{"compound": "Lu3O7Ta", "space_group": "C222_1, orthorhombic", "method": "r2SCAN", "remark": "signs depend on the cell's orientation", "SHG tensor component d14 [pm/V]": -0.24}
{"compound": "GeMgNa2O4", "space_group": "Pc, monoclinic", "method": "r2SCAN", "remark": "signs depend on the cell's orientation", "SHG tensor component d11 [pm/V]": 0.33, "SHG tensor component d32 [pm/V]": 0.31, "SHG tensor component d31 [pm/V]": -0.27, "SHG tensor component d13 [pm/V]": -0.10, "SHG tensor component d33 [pm/V]": -0.09, "SHG tensor component d12 [pm/V]": 0.00}
{"compound": "GaSe", "space_group": "P-6m2", "method": "r2SCAN", "remark": "signs depend on the cell's orientation", "SHG tensor component d22 [pm/V]": -30.5}
{"compound": "wurtzite GaN", "method": "r2SCAN", "remark": "signs depend on the cell's orientation", "SHG tensor component d33 [pm/V]": 3.55, "SHG tensor component d31 [pm/V]": -2.32}
{"compound": "AlCu2LaS4", "space_group": "I222, orthorhombic", "method": "r2SCAN", "remark": "signs depend on the cell's orientation", "SHG tensor component d14 [pm/V]": 13.7}
{"compound": "Al2As3Ga", "space_group": "Cc, monoclinic", "method": "r2SCAN", "remark": "signs depend on the cell's orientation", "SHG tensor component d33 [pm/V]": -51.8, "SHG tensor component d11 [pm/V]": 35.3, "SHG tensor component d12 [pm/V]": -35.3, "SHG tensor component d32 [pm/V]": 25.0, "SHG tensor component d31 [pm/V]": 24.9, "SHG tensor component d13 [pm/V]": 0.01}
{"compound": "F6Li2Si", "space_group": "P321, trigonal", "method": "r2SCAN", "remark": "signs depend on the cell's orientation", "SHG tensor component d11 [pm/V]": -0.01}
{"compound": "Mg3Te4Zn", "space_group": "P-43m, cubic", "method": "r2SCAN", "remark": "signs depend on the cell's orientation", "SHG tensor component d14 [pm/V]": 15.9}
{"compound": "β-B4HgO7", "method": "r2SCAN", "remark": "signs depend on the cell's orientation", "SHG tensor component d32 [pm/V]": -6.85, "SHG tensor component d33 [pm/V]": 5.00, "SHG tensor component d31 [pm/V]": -4.60}
{"compound": "Ca2N4WZn", "space_group": "Pmn2_1, orthorhombic", "method": "r2SCAN", "remark": "signs depend on the cell's orientation", "SHG tensor component d33 [pm/V]": -6.39, "SHG tensor component d32 [pm/V]": 3.71, "SHG tensor component d31 [pm/V]": 2.84}
{"compound": "AsO7P2", "space_group": "P1, triclinic", "method": "r2SCAN", "remark": "signs depend on the cell's orientation", "SHG tensor component d13 [pm/V]": -4.19, "SHG tensor component d11 [pm/V]": -2.05, "SHG tensor component d31 [pm/V]": 1.60, "SHG tensor component d12 [pm/V]": -1.12, "SHG tensor component d23 [pm/V]": -1.07, "SHG tensor component d16 [pm/V]": -0.81}
{"compound": "PbB5O7F3", "space_group": "Cmc21", "method": "r2SCAN", "remark": "signs depend on the cell's orientation", "SHG tensor component d31 [pm/V]": -1.99, "SHG tensor component d33 [pm/V]": 1.30, "SHG tensor component d32 [pm/V]": 0.78}